[rev-vdW-DF2] WOF₄* → WOF₃* + F* on Si-terminated tetragonal WSi₂(112) with 14.5 F/nm² preadsorbed, A = 1.24 nm² (remark: this method missed its lab check on clean surfaces' barriers; the layer has a lower arrangement that the search missed; the surface itself rearranges; the layer rearranges into a higher form than its reference, and a lower one may exist; may include a further rebuilding of the surface; it binds differently on the clean surface; the clean surface's value is doubtful): energy of the transition state less that on the clean surface, both relative to the gas = 1.99 eV
[HSE06] HfSiO4 (I41/amd), Y on Hf's site next to Y on Hf's site, in its lowest form at each charge (remark: the supercell may bias an open shell's anisotropy; not checked against measurements): change in formation energy at a hydrostatic volume change of -1.5% (charge -1, Fermi level at the valence band top) = 402 meV, change in formation energy at a hydrostatic volume change of +1.5% (charge -1, Fermi level at the valence band top) = -400 meV, change in formation energy at -2% biaxial strain in the (001) plane (charge -1, Fermi level at the valence band top) = 740 meV, change in formation energy at +2% biaxial strain in the (001) plane (charge -1, Fermi level at the valence band top) = -707 meV, change in formation energy at -1% strain under uniaxial stress along [100] in the most favourable orientation (charge -1, Fermi level at the valence band top) = 160 meV, change in formation energy at +1% strain under uniaxial stress along [100] in the most favourable orientation (charge -1, Fermi level at the valence band top) = -191 meV
[r²SCAN+rVV10//rev-vdW-DF2] I/Mo₃Si(110) (adatom, Si-terminated surface, preadsorbed Br at 7.4 nm⁻²), A = 1.35 nm² (remark: the same calculation in rev-vdW-DF2 missed its lab check on clean surfaces; the layer rearranges into a higher form than its reference, and a lower one may exist): adsorption energy (negative if bound) = -1.48 eV, change in adsorption energy from the clean surface (positive if weaker) = 1.08 eV
[detailed balance with unit sticking on r²SCAN+rVV10//rev-vdW-DF2] AlHF2 adsorbed on Al/Ru-terminated RuAl(110) (remark: the same calculation in rev-vdW-DF2 missed its lab check on binding energies; the slab's lower magnetic state isn't used): log10 of the desorption rate constant in s⁻¹ (200 °C) = -15.2, log10 of the desorption rate constant in s⁻¹ (300 °C) = -9.7, log10 of the desorption rate constant in s⁻¹ (400 °C) = -5.8
[RPBE//r²SCAN+rVV10] Ge(111) with a single hydrogen atom chemisorbed on each first-layer germanium atom, etch step (*Ge)GeF3 + H2O(g) → *GeH + GeF3(OH)(g) (H2O breaking the last Ge-Ge back bond; once the site has reacted with 2 HF), in-plane cell area of 1.25 nm² (remark: not checked against measurements): adsorption energy before reaction (negative if bound) = -0.02 eV
[r²SCAN+rVV10//rev-vdW-DF2] CH₃OH/Ru(101̄5) with 1.8 acac nm⁻² preadsorbed, 1.69 nm² cell, acac: acetylacetonate (remark: the same calculation in rev-vdW-DF2 missed its lab check on clean surfaces; the clean surface's cell may differ in width): change in adsorption energy from the clean surface (positive if weaker) = -0.51 eV
[optB88-vdW//rev-vdW-DF2] reaction IrF6* + H* → IrF5* + HF* on Si-terminated IrSi(011) (axes b < a < c) precovered with 10.2 H per nm², A = 1.57 nm² (remark: the same calculation in rev-vdW-DF2 missed its lab check on clean surfaces' barriers; the barrier may be too low, as DFT didn't follow the whole path; DFT didn't follow the whole path; further bonds break past the saddle): activation barrier from the separately adsorbed reactants = 1.50 eV
[r²SCAN+rVV10 + harmonic transition-state theory on rescaled r²SCAN geometries and vibrations] TaN (P6̄2m), interstitial boron diffusion, B on the N site with that N atom displaced, slowest direction, in the (001) plane (remark: not checked against measurements; one saddle of the network is mostly a move of host atoms, with an assumed prefactor; most of the impurity would be trapped at vacancies, so a measured diffusivity would be lower): log10 of the diffusivity in m²/s (100 °C) = -53.4, log10 of the diffusivity in m²/s (400 °C) = -32.7, log10 of the diffusivity in m²/s (800 °C) = -23.1, activation energy of diffusion (Arrhenius slope at 400 °C) = 3.44 eV, log10 of the diffusion prefactor D0 in m²/s (400 °C) = -7.0
[HSE06] cation–anion codoped Pca2₁ ZrO₂ (Sc on 3.12% of cation sites, H on 1.56% of anion sites), zero pressure, one Zr₃₁ScO₆₃H SQS (remark: not checked against measurements): mean optical permittivity = 4.68
[r2SCAN] Ru₂Al₃ (I4/mmm), beryllium diffusing by the vacancy mechanism, replacing ruthenium, with a ruthenium-site vacancy as its partner: magnetic moment of Be (in the lowest state) = 0 μB, relaxation volume (in the lowest state) = -2.1 Å³, shortest Be-Al distance (in the lowest state) = 2.53 Å, shortest Be-Ru distance (in the lowest state) = 2.69 Å
[HSE06] monoclinic HfO₂, complex formed by niobium on the hafnium site and scandium on the hafnium site, charge -1, spin 1/2, about C1 symmetry, nucleus: Hf with 7 O at 2.02 to 2.26 Å, 3.39 Å from the atom with the most spin (remark: hardly checked against measurements for such a metal; the isotropic part lacks core polarization): principal ¹⁷⁷Hf hyperfine value (smallest in size) = 24.0 MHz, principal ¹⁷⁷Hf hyperfine value (middle in size) = 24.9 MHz, principal ¹⁷⁷Hf hyperfine value (largest in size) = 26.1 MHz
[r²SCAN+rVV10] layered hexagonal (held flat) Al0.75Sc0.25N with Hf on 4.17% of the cation sites and C on 4.17% of the anion sites, stress-free, one quasi-random Al34Sc12Hf2C2N46 cell: effective coordination number of Al = 4.5, mean bond length of Al = 1.972 Å, effective coordination number of Sc = 4.9, mean bond length of Sc = 2.111 Å, effective coordination number of Hf = 4.8, mean bond length of Hf = 2.097 Å